{"compound": "P63/m Ti3Se4(10-10) on Pnma TiSi(001)", "method": "r²SCAN+rVV10", "interfacial work of separation [J/m²]": 1.70, "shortest film–substrate distance [Å]": 2.52, "contact potential difference Φ(Ti₃Se₄) − Φ(TiSi) [eV]": -0.39}
{"compound": "Co₂Si (001) [Pnma]/TiS₃ (001) [P2₁/m] interface", "method": "r²SCAN+rVV10 with HSE06 band edges", "remark": "this method failed a lab check: a barrier's change between two metals on one substrate", "electron barrier height [eV]": 0.13, "hole barrier height [eV]": 0.96}
{"compound": "SrVO₃ in contact with 4H-SiC (0001)", "method": "r²SCAN with HSE06 band edges", "remark": "this method failed its lab check", "electron barrier height [eV]": 0.46, "hole barrier height [eV]": 2.67}
{"compound": "NbAu2 on AlGaAs2(110)", "method": "r²SCAN with HSE06 band edges", "remark": "this method failed its lab check", "electron barrier height [eV]": 1.03, "hole barrier height [eV]": 0.71}
{"compound": "Si (100) [Fd3̄m]/As₂O₅ (100) [P2₁2₁2₁] interface", "method": "r²SCAN+rVV10", "interfacial work of separation [J/m²]": 3.37, "shortest film–substrate distance [Å]": 1.56, "potential step due to the interface dipole [eV]": -1.30}
{"compound": "Ag (001)/Sr₂TiO₄ (001) stack", "method": "r²SCAN+rVV10", "interfacial separation [Å]": 2.65}
{"compound": "HfO₂ (001) [P4₂/nmc]/MoN (101̄0) [P6₃mc] interface", "method": "r²SCAN+rVV10", "remark": "an idealized interface; this method failed its lab check", "static (relaxed-ion) inverse interfacial capacitance [m²/F]": -0.7, "interface contribution to EOT (relaxed ions) [Å]": -0.2}
{"compound": "1L-SbI₃/1L-PbFI", "method": "HSE06 with r²SCAN's spin-orbit shift", "calculated energy gap of PbFI [eV]": 2.774, "calculated energy gap of SbI₃ [eV]": 2.416}